Calculated properties

crystal & symmetry & system & theory & remark & result \\
\hline
the gas-phase reaction RhCl(CO)2 → Rh(CO)2 + Cl & - & - & a collision-limit estimate on ωB97M(2)//PBE0-D3(BJ) with Lindemann falloff & not checked against measurements & log10 of an upper bound on the rate constant in s⁻¹ (300 °C, in 100 Pa of N2) -16.9 \\
5-fold site of α-AlF$_3$(01$\bar{1}$2) & - & reaction Al(CO)* + 3 F* → Al vacancy + AlF3(CO)(g) at a top Al atom (originally bonded to 5 F), cell area 1.92 nm² & r2SCAN+rVV10 & not checked against measurements & desorption energy of the etch product 5.96 eV \\
α-cristobalite SiO2(101) with 4.9 single silanols per nm² & - & N atom (in C9H24HfN3; bonded to 2 C and Hf; one of 3 alike) of the adsorbed product of the step O-H* + Hf(NEtMe)4 → O-Hf(NEtMe)3* + HNEtMe, coverage 0.61 per nm² & PBEsol ΔSCF on r2SCAN+rVV10 geometries & not checked against measurements; the product may have lower forms & core-level N 1s binding-energy shift (relative to N bonded to 2 C and Hf in gaseous Hf(NEtMe)4) 0.17 eV \\
H-covered Si(100)-(2×1) at 1 ML (one H per dimer atom) & - & reaction Si-H* + SiH(NMe2)3 → Si-SiH(NMe2)2* + HNMe2 (ligand exchange on a hydrogen-ended surface), surface supercell of 1.18 nm² & HSE06-D3(BJ)//r2SCAN+rVV10 & not checked against measurements & activation barrier (from the adsorbed state) 1.03 eV; transition-state energy (relative to the separated reactants) 0.37 eV; reverse barrier (from the adsorbed products) 0.84 eV; overall barrier (largest rise from any state to a later one, desorption included) 1.03 eV \\
cobalt monoaluminide & No. 221 & fluorine in an interstitial position (F$_{\mathrm{i}}$), lowest-energy site, F coordinated by 2 Al and 2 Co, F from HF with H$_2$ as by-product & r2SCAN+rVV10 on rescaled r2SCAN geometries & not checked against measurements; run without spin, though r2SCAN would give the crystal moments & solution energy (without zero-point energy) 4.20 eV; solution energy (with zero-point energy from r2SCAN) 4.16 eV \\
low-density a-InGaZnO$_4$ (ρ = 4.75 g/cm³) & - & In atom (neighbours O at 2.07, 2.07, 2.11 and 2.20 Å; nearest metal Ga at 3.21 Å; 2.62 Å from the defect) at an O vacancy (charge +2; the missing O was bonded to 3 In; nearest metals In at 2.4 Å, In at 2.6 Å, In at 2.9 Å, Zn at 3.1 Å and In at 4.0 Å) & LAK ΔSCF on r2SCAN geometries & not checked against measurements; a learned potential made the glass; without the cell's charged background, about 0.2 eV higher per unit of positive charge & core-level In 3d binding-energy shift (relative to its element's mean in the defect-free film) 0.73 eV \\
β-trisilicon tetranitride & - & substitutional niobium impurity at the silicon site (Nb$_{\mathrm{Si}}$), ground-state structure at each charge state q & HSE06 & not checked against measurements & transition level above valence band (+1/0) 2.56 eV; pressure coefficient of the transition level's height above the valence band (+1/0) 9 meV/GPa; pressure coefficient of the transition level's depth below the conduction band (+1/0) 4 meV/GPa \\
Co at the Σ5 (210)[001] symmetric tilt grain boundary in fcc Ir & - & most stable site, one solute atom per 0.83 nm² & r2SCAN & - & shortest Co-Ir distance from the solute 2.37 Å; Bader charge of the Co solute 0.57 e; Hirshfeld magnetic moment of the Co solute 1.99 μB; Voronoi volume of the Co solute 14.5 Å³ \\
polar orthorhombic (Pca21) ZrO$_2$ with Er on 18.8% of the cation sites and compensating vacancies on 4.69% of the O sites & - & zero pressure, one Zr$_{26}$Er$_6$O$_{61}$ SQS & PBEsol & not checked against measurements; the polar phase is strongly distorted; a more distorted form of the stress-free polar phase is lower & Hill bulk modulus 190 GPa; Hill shear modulus 77 GPa \\
non-polar orthorhombic (Pbcn) Hf0.5Zr0.5O2 with Ti on 9.38% of the cation sites & - & stress-free, one quasi-random Zr15Hf14Ti3O64 cell & r2SCAN+rVV10 & not checked against measurements & energy relative to the polar Pca21 phase 54.2 meV per formula unit \\
(001)-cut slab of θ-Al$_2$O$_3$ (C2/m) with 6 cationic layers and vacuum on both sides & - & indexed using lattice parameters 11.8, 2.9 and 5.6 Å, applied biaxial strain of +2%, nothing adsorbed & r2SCAN+rVV10 & not checked against measurements; the k-mesh can miss a band edge & electron affinity (from the bulk band edge, mean of both faces) 4.42 eV \\
SiN(CH$_3$)$_2$* dissociation to N(CH$_3$)$_2$* + Si* at the (321) surface of molybdenum & - & - & r2SCAN+rVV10//rev-vdW-DF2 & not checked against measurements & reaction energy (each species adsorbed separately) -0.86 eV \\